DFT results

SrSnGeO5 (P-1) was studied in r²SCAN+rVV10, where its B0 equals 105 GPa.
FeIn3Ti2O10 (P21) was studied in r²SCAN+U, where its B0 equals 195 GPa.
Within PBEsol, N-melilite (Y2Si3O3N4) is found to have a B0 of 165 GPa.
Within r²SCAN, NbPd6In (P4/mmm) is found to have a B0 of 183 GPa.
Within r²SCAN, CaRh4Ge6 (I-42m) is found to have a B0 of 139 GPa.
Ir2TaGa (P4/mmm) was studied in r²SCAN, where its B0 equals 274 GPa.
cubic antiperovskite Ni3CuN was studied in r²SCAN, where its B0 equals 219 GPa.
Within r²SCAN, Ce2Pd9Sb3 (Cmcm) is found to have a B0 of 127 GPa.
Within r²SCAN, Zr5NiGe3 (P63/mcm) is found to have a B0 of 133 GPa.
Within PBEsol, Y2GaSn (P21/m) is found to have a B0 of 74 GPa.
Within r²SCAN, SrCaZn2As3 (C2/m) is found to have a B0 of 58 GPa.
Within r²SCAN, La12Ni6Ga (Im-3) is found to have a B0 of 40 GPa.